Simulation summary

Crystal, Symmetry, System, Functional, Remark, Maximum power factor per unit relaxation time (PF/τ) at 300 K [×10¹⁰ W/(m K² s)], Maximum power factor per unit relaxation time (PF/τ) at 600 K [×10¹⁰ W/(m K² s)], Maximum power factor per unit relaxation time (PF/τ) at 900 K [×10¹⁰ W/(m K² s)]
B2Nb3Ru5, "P4/mbm, tetragonal", holes, r2SCAN + SOC, "The undoped crystal's own electrons and holes change the coefficient by 10 μV/K or more up to 10²¹ per cm³ at 300 K, up to 10²¹ at 600 K and up to 10²¹ at 900 K, and the second set's often at heavier doping and lower temperature too. Those values hang on the overlap, and on giving electrons and holes the same relaxation time. r2SCAN can close a real gap", 0.75, 0.96, 0.58